Calculated properties

PBE predicts that monoclinic ScGa$_2$AlO$_6$ [No. 8] has a CBM effective mass of 0.35 m_0. PBEsol predicts that an ultrathin sheet of Pd$_5$AlI$_2$ (uniaxial strain of +1.5% in the sheet plane, transverse to the shortest primitive vector) has a minimum optical phonon frequency ω$_{min}$ at the Γ point (imaginary modes negative) of 58.96 cm^-1. PBEsol gives BPO4 [P1] (-1% biaxial strain in the (001) plane) a maximum first-shell O–neighbour separation r$_{max}$ of 1.650 Å and a strain perpendicular to the (001) plane of 0.261 %. PBE gives Zr3Ge3N8 [Imm2] (+1% uniaxial strain along [001]) a maximum first-shell Zr–neighbour separation r$_{max}$ of 2.298 Å and a mean transverse normal strain of -0.268 %.